When Ti3Si2 (P4/mbm) is calculated with DFT-r2SCAN, the cell volume per atom is 15.1 A^3/atom.
We ran r2SCAN+rVV10 on hexagonal magnesium(0001)/cubic PaAs(100) and found that its work of separation W_sep is 1.22 J/m², its shortest interfacial contact distance is 2.69 Å and its ΔΦ (Mg relative to PaAs) is 0.572 eV.
When the cubic lithium chloride (100)/monoclinic HZO(001) [ferroelectric hafnia (100)] heterointerface is calculated with r2SCAN+rVV10 with HSE06 band edges, the band offset VBM(LiCl) − VBM(HfZrO4) is -0.129 eV and the band offset CBM(LiCl) − CBM(HfZrO4) is 2.04 eV.
When Zr6Re6AlSi5 (P-6) is calculated with DFT-r2SCAN, the cell volume per atom is 16.2 A^3/atom.
We ran DFT-r2SCAN on Al2Hf6O(331) surface (Fm-3m) and found that its γ_surf is 1.94 J/m².
When hafnium nitride (110) with a vanadium(110) overlayer is calculated with r2SCAN+rVV10, the work of separation W_sep is 4.58 J/m², the work of adhesion (limited to the metal's work of cohesion) is 4.58 J/m², the equilibrium wetting angle θeq is 55.5 ° and the interface distance d_int is 1.89 Å.
We ran LDA against the same mixture relaxed again on HfMg2N2 (P-3m1) (compare: mixture) and found that its energy above the competing phase assemblage in the local-density approximation is 80 meV/atom.
When the cubic sodium fluoride (100)/cubic strontium titanate (100) heterointerface is calculated with r2SCAN+rVV10 with HSE06 band edges, the band offset VBM(NaF) − VBM(SrTiO3) is -2.31 eV and the band offset CBM(NaF) − CBM(SrTiO3) is 3.19 eV.
We ran r2SCAN+rVV10 with HSE06 band edges on P63mc AlN(11-20) on Pnma Sr2Sn(100) and found that its band offset VBM(AlN) − VBM(Sr2Sn) is -3.33 eV and its band offset CBM(AlN) − CBM(Sr2Sn) is 1.78 eV.
We ran DFT-r2SCAN on MgCa2P2 (Cmc21) and found that its r²SCAN adhesion energy per unit area on silver (111) is 0.74 J/m², its interfacial energy with Ag(111) (r2SCAN) is 0.99 J/m² and its r2SCAN wetting ratio with Ag(111) is 0.41.
We ran r2SCAN+rVV10 on tetragonal dimolybdenum boride (001)/hexagonal molybdenum diselenide (0001) (remark: this method failed a lab check: work of separation) and found that its work of separation W_sep is 1.73 J/m².
We ran r2SCAN+rVV10 on cubic platinum(111)/rhombohedral NaTlO2(10-14) (remark: this method failed a lab check: work of separation) and found that its work of separation W_sep is 1.34 J/m².
We ran DFT-HSE06 on Sn3Zn4CdHg3PbO16 (P1) and found that its minimum vertical separation between the two lowest conduction bands near the CBM (HSE06, up to 5 eV) is 2.72 eV.
We ran DFT-r2SCAN on Pt3Tl on top of a-SiO2 (remark: a learned potential made the glass) and found that its EWF is 4.26 eV, its work function of the separated electrode is 4.26 eV and its work per unit area to separate the interface without relaxation is 0.151 J/m².
We ran r2SCAN+rVV10 with HSE06 band edges on P42/nmc ZrO2(001) on F-43m BeSe(100), fit 2 and found that its band offset VBM(ZrO2) − VBM(BeSe) is -3.56 eV and its band offset CBM(ZrO2) − CBM(BeSe) is -1.20 eV.
When CoSc6Te2 (P-62m) is calculated with DFT-r2SCAN, the calculated bandgap energy is 0.00 eV.